First-principles data

According to rVV10, a 2D sheet of monoclinic CuC₄N₂H₄Cl₂ (space group #12) (3L) has a hole mass (harmonic mean over directions) of 1.718 m_e and a largest spin moment on one atom of 0.543 μB.
At the SevenNet-l3i5 (machine-learned potential) level, Ir2PdSn4 (space group R-3m) shows a shear modulus (Hill average) of 21.02 GPa, a Young's modulus (Hill average) of 58.94 GPa, an elastic constant C11 of 125.0 GPa, an elastic constant C12 of 91.76 GPa, an elastic constant C13 of 82.51 GPa and an elastic constant C33 of 140.2 GPa.